Simulation summary

BLYP run on PtNi2Si4 (space group R-3m) finished: density of states within about 0.2 eV of the Fermi level = 0.307 states/eV per atom
AM05 run on Ba2Mg3Ge (space group No. 166) finished: density of states within about 0.2 eV of the Fermi level = 0.713 states/eV per atom
LDA run on SrAu5Zn (space group No. 119) (remark: doubtful) finished: density of states within about 0.2 eV of the Fermi level = 0.398 states/eV per atom
HISS run on Ti3WIr2 (space group No. 123) finished: density of states within about 0.2 eV of the Fermi level = 0.524 states/eV per atom
LDA run on MgPt6Pd (space group No. 225) (remark: doubtful) finished: density of states within about 0.2 eV of the Fermi level = 0.974 states/eV per atom
PBEsol run on TaAgCu2 (space group No. 225) finished: density of states within about 0.2 eV of the Fermi level = 0.383 states/eV per atom, mean Fermi velocity = 4.555 10⁵ m/s, shear modulus (Hill average) = 63.10 GPa, Young's modulus (Hill average) = 170.0 GPa, Drude plasma energy (mean over directions) = 4.017 eV, resistivity times mean free path, ρλ (mean over directions) = 14.97 10⁻¹⁶ Ω m²
rMS-RPBEl run on HfZrTi2As2 (space group No. 107), at a pressure of 2.5 GPa finished: density of states within about 0.2 eV of the Fermi level = 0.483 states/eV per atom
r2SCAN run on TiIr2Ga (space group No. 225) finished: density of states within about 0.2 eV of the Fermi level = 1.231 states/eV per atom, mean Fermi velocity = 1.872 10⁵ m/s
WC run on MgRuSn (space group No. 47) finished: density of states within about 0.2 eV of the Fermi level = 0.471 states/eV per atom, mean Fermi velocity = 6.456 10⁵ m/s
HSE12s run on Zr2AsP (space group R3m) finished: density of states within about 0.2 eV of the Fermi level = 0.130 states/eV per atom
r2SCAN run on WRu2Zn (space group No. 225), at a pressure of 5 GPa finished: density of states within about 0.2 eV of the Fermi level = 0.119 states/eV per atom
r2SCAN run on Hf6PtAl2 (space group P-62m) finished: density of states within about 0.2 eV of the Fermi level = 0.730 states/eV per atom
WC run on In3NAs2 (space group No. 156), +1.5% axial strain in the [0001] direction finished: density of states within about 0.2 eV of the Fermi level = 0.144 states/eV per atom
HSE06 run on delafossite PdCoO2, +0.5% axial strain in the [0001] direction finished: density of states within about 0.2 eV of the Fermi level = 0.078 states/eV per atom, energy relative to the unstrained cell = 0.455 meV/atom, uniaxial stress, positive in tension = 2.865 GPa
PBEsol run on YAlH6 (space group R-3m) finished: density of states within about 0.2 eV of the Fermi level = 0.070 states/eV per atom
r2SCAN run on SnTiTe4 (space group P2/m), at 1.5 GPa finished: density of states within about 0.2 eV of the Fermi level = 0.390 states/eV per atom
PBEsol run on Hf2MnFeRu4 (space group No. 139), lattice fixed to that of Ta2MnFeRu4 finished: density of states within about 0.2 eV of the Fermi level = 0.722 states/eV per atom, spin polarisation near the Fermi level = 25.94 %, largest spin moment on one atom = 3.187 μB
BLYP run on TaAuAl (space group No. 129) finished: density of states within about 0.2 eV of the Fermi level = 0.495 states/eV per atom
LDA run on Cu4ZnAl (space group C2/m) finished: density of states within about 0.2 eV of the Fermi level = 0.269 states/eV per atom
HISS run on B11 TiAu (space group No. 129) finished: density of states within about 0.2 eV of the Fermi level = 0.352 states/eV per atom, mean Fermi velocity = 6.329 10⁵ m/s
LDA run on Sn2SiC (space group No. 156), [0001] axis strained by +2%, remaining dimensions unchanged finished: density of states within about 0.2 eV of the Fermi level = 0.206 states/eV per atom
PBEsol run on Ni5SiAs (space group No. 123), -0.5% axial strain in the [001] direction finished: density of states within about 0.2 eV of the Fermi level = 0.569 states/eV per atom, energy relative to the unstrained cell = 0.088 meV/atom, uniaxial stress, positive in tension = -0.401 GPa
PBEsol run on Ca2AgPt3 (space group No. 166) finished: density of states within about 0.2 eV of the Fermi level = 0.553 states/eV per atom, shear modulus (Hill average) = 55.78 GPa, Young's modulus (Hill average) = 146.1 GPa, elastic constant C11 = 225.9 GPa, elastic constant C12 = 91.97 GPa, elastic constant C13 = 78.03 GPa
PBEsol run on Ba2HgAuAs2 (space group No. 187) finished: density of states within about 0.2 eV of the Fermi level = 0.686 states/eV per atom, shear modulus (Hill average) = 18.42 GPa, Young's modulus (Hill average) = 49.15 GPa, elastic constant C11 = 78.68 GPa, elastic constant C12 = 46.96 GPa, elastic constant C13 = 37.13 GPa
LAK run on Ti2N2Se (space group P-3m1) finished: density of states within about 0.2 eV of the Fermi level = 0.099 states/eV per atom
PBEsol run on W2IrNi (space group No. 123) finished: density of states within about 0.2 eV of the Fermi level = 0.843 states/eV per atom, mean Fermi velocity = 4.048 10⁵ m/s, shear modulus (Hill average) = 150.4 GPa, Young's modulus (Hill average) = 390.0 GPa, elastic constant C11 = 616.3 GPa, elastic constant C12 = 115.6 GPa
PBEsol run on LaAg2Al2 (space group No. 139), [110] axis strained by +3%, remaining dimensions unchanged finished: density of states within about 0.2 eV of the Fermi level = 0.624 states/eV per atom, energy relative to the unstrained cell = 6.206 meV/atom, uniaxial stress, positive in tension = 3.087 GPa
r2SCAN run on face-centered cubic platinum finished: density of states within about 0.2 eV of the Fermi level = 1.771 states/eV per atom, mean Fermi velocity = 4.319 10⁵ m/s, Drude plasma energy (mean over directions) = 8.847 eV, resistivity times mean free path, ρλ (mean over directions) = 3.604 10⁻¹⁶ Ω m² [experiment: plasma energy 5.1 eV]
HSE06 run on hcp elemental ruthenium (space group No. 194) finished: density of states within about 0.2 eV of the Fermi level = 0.598 states/eV per atom, mean Fermi velocity = 9.107 10⁵ m/s
LDA (VWN) run on Sr4AuGa (space group No. 123) finished: density of states within about 0.2 eV of the Fermi level = 0.911 states/eV per atom
HSE06 run on Ti3Mo2Cu (space group No. 123) finished: density of states within about 0.2 eV of the Fermi level = 0.731 states/eV per atom
vdW-DF-C09 run on TaRh2Ga (space group I4/mmm), on the lattice of HfRh2Ga finished: density of states within about 0.2 eV of the Fermi level = 0.709 states/eV per atom, mean Fermi velocity = 2.781 10⁵ m/s